crystal	space group	system	functional	remark	phonon-limited resistivity at 300 K [μΩ cm]	lab value
ZrGa2Ge	I4/mmm	-	PBEsol	-	28	-
niobium titanium nitride NbTiN	P31m	with the lattice vectors of NbVN	r2SCAN	doubtful	53	-
barium nickel germanide Ba2NiGe	R3m	with the lattice vectors of Ba2PdGe	r2SCAN	doubtful	98	-
Nb-Ru-Sn compound Nb6RuSn	Pm-3	-	PBEsol	-	70	-
Nb-Au-Al compound NbAuAl	I4mm	-	r2SCAN	-	39	-
Ti-Ni compound Ti2Ni3	C2/m	-	r2SCAN	-	85	-
W2V2Si3Ge	Pm	-	r2SCAN	-	34	-
Y-Pt-Ni-Al compound Y2Pt3NiAl2	P3m1	-	r2SCAN	-	21	-
V-Cu-Al compound VCuAl2	P4/mmm	with the lattice vectors of VPtAl2	PBEsol	-	11	-
ZrTiMo	P3m1	-	r2SCAN	-	57	-
Ca-Zn-In compound CaZn2In	Fm-3m	-	r2SCAN	-	10	-
NbW	Cmmm	at 2.5 GPa	PBEsol	-	4	-
Mo2W3C5	Amm2	on the lattice of Ta2W3C5	PBEsol	-	12	-
Ta-Au compound TaAu3	P63/mmc	with the lattice vectors of TaRh3	r2SCAN	-	53	-
Ta2VRh	P4/mmm	-	r2SCAN	-	33	-
ordered Mo0.375W0.625	C2	with the lattice vectors of Nb3W5	r2SCAN	-	7	-
rocksalt ZrN	Fm-3m	uniaxially strained by -1.2% along [001]	r2SCAN	-	14	unstrained ZrN (fcc, Fm-3m): resistivity 21 μΩ cm
RuIr	P-6m2	-	r2SCAN	-	9	-
V2NbMoC3	R3m	-	r2SCAN	-	59	-
strontium iridium germanide Sr2IrGe	Amm2	-	PBEsol	-	38	-
Ti-Au-Al compound Ti3AuAl2	P4/mmm	-	PBEsol	-	27	-
titanium platinum silicide TiPtSi	P63mc	-	r2SCAN	doubtful	54	-
Ti4ZnSiC2	P-6m2	-	PBEsol	-	25	-
TaNbSi2As2	P4mm	-	PBEsol	-	42	-
hafnium gallium carbide Hf2GaC	R3m	-	PBEsol	-	18	-
Ba2SrAg	P4/mmm	-	r2SCAN	-	41	-
yttrium gallium germanide YGa2Ge2	P-3m1	-	PBEsol	-	17	-
Ge2W	I4/mmm	-	PBEsol	-	34	-
Cu-Al compound CuAl7	Pmmm	-	r2SCAN	-	4	-
HfTa2Ge2Si4	C222	-	PBEsol	-	16	-
zirconium palladium phosphide ZrPd2P2	P-3m1	-	r2SCAN	-	24	-
titanium iridium nitride Ti2IrN	R-3m	-	PBEsol	-	25	-